First-principles data

According to ωB97M-V//PBE0-D3(BJ), the gas-phase reaction Ta(NEt)(OtBu)3 → Ta(NEt)(OtBu)2 + OtBu (remark: not checked against measurements) has a BDE at 298 K of 487.4 kJ mol⁻¹, a reaction Gibbs energy, Δ<sub>r</sub>G, at T = 298 K and p = 1 bar of 423 kJ mol⁻¹, a reaction Gibbs energy, Δ<sub>r</sub>G, at T = 500 K and p = 1 bar of 376 kJ mol⁻¹ and a reaction Gibbs energy, Δ<sub>r</sub>G, at T = 700 K and p = 1 bar of 331 kJ mol⁻¹.

At the r2SCAN-D4//PBE0-D3(BJ) level, the gas-phase reaction CoCp(CO)(CNMe) → CoCp(CO) + CNMe (CNMe: methyl isocyanide) (remark: this method missed its lab check) shows a BDE at 298 K of 183.1 kJ mol⁻¹.

At the ωB97M-V//PBE0-D3(BJ) level, the gas-phase reaction SeHBr → SeH + Br shows a BDE at 298 K of 196.1 kJ mol⁻¹, a reaction Gibbs energy, Δ<sub>r</sub>G, at T = 298 K and p = 1 bar of 165 kJ mol⁻¹, a reaction Gibbs energy, Δ<sub>r</sub>G, at T = 500 K and p = 1 bar of 143 kJ mol⁻¹ and a reaction Gibbs energy, Δ<sub>r</sub>G, at T = 700 K and p = 1 bar of 122 kJ mol⁻¹.

According to ωB97M(2)//PBE0-D3(BJ), the gas-phase reaction ZnH(OMe) → Zn(OMe) + H has a BDE at 298 K of 340.1 kJ mol⁻¹.

At the ωB97M(2)//PBE0-D3(BJ) level, the gas-phase reaction ScCp2(nPr) → ScCp2 + nPr (remark: not checked against measurements) shows a BDE at 298 K of 264.4 kJ mol⁻¹.

According to PBE0-D3(BJ), the gas-phase reaction SiMe3(dmp) → SiMe3 + dmp (dmp: 3-dimethylaminopropyl) (remark: not checked against measurements) has a BDE at 298 K of 354.5 kJ mol⁻¹ and an entropy of reaction at 298 K and 1 bar of 195 J/(mol K).